Computed values

Ti3Fe4Ga (P4/mmm, tetragonal), +4.5% biaxial strain in the (001) plane, other dimensions held | GGA-PBEsol (remark: doubtful) | density of electronic states g(E) within roughly 0.2 eV on either side of the Fermi level: 0.788 states/eV per atom
SnBiSe3 (R-3, rhombohedral), +0.8% biaxial strain in the (0001) plane | rev-vdW-DF2 | average volume per atom: 29.6 Å³ per atom